Calculated properties

ScZrAg6 in Pmm2 by r2SCAN => volume 18.2 Å³ per atom
ScCo2In in Pmma by r2SCAN => volume 16.6 Å³ per atom
Ba$_{6}$Ga$_{5}$O (barium gallium oxide) in R$\bar{3}$c by r2SCAN => volume 31.1 Å³ per atom
MnFeSb6 in C2/m by r2SCAN+rVV10 => volume 24.7 Å³ per atom
BaCaTe$_{2}$ (barium calcium telluride) in I4$_{1}$/amd by r2SCAN+rVV10 => volume 37.9 Å³ per atom
ScYS$_{2}$Br$_{2}$ in Pmm2 by r2SCAN+rVV10 => volume 27.3 Å³ per atom
intermetallic TiMo$_{15}$ in Cmmm by r2SCAN => volume 15.6 Å³ per atom
intermetallic HoCd$_{2}$ in P6/mmm by r2SCAN => volume 23.8 Å³ per atom
intermetallic YTi$_{2}$Al$_{20}$ in Fd$\bar{3}$m by r2SCAN => volume 16.8 Å³ per atom
LiCaLaS$_{3}$ (lithium calcium lanthanum sulfide) in Pnma by r2SCAN => volume 21.9 Å³ per atom
intermetallic YZnAl in Ima2 by r2SCAN => volume 20.5 Å³ per atom
La$_{2}$CoGe (lanthanum cobalt germanide) in P2$_{1}$/m by r2SCAN => volume 25.9 Å³ per atom